At the r2SCAN+rVV10 level, BiHgI in C2/m shows a hull distance of 22 meV atom⁻¹, an atomisation energy per atom of 1.79 eV per atom, a ρ_calc of 8.29 g/cm^3 and a formation energy with SOC of -0.189 eV per atom.
According to r²SCAN, Ca4PNBr2 in No. 10 has a hull distance of 63 meV atom⁻¹, an atomisation energy per atom of 4.06 eV per atom and a ρ_calc of 3.19 g/cm^3.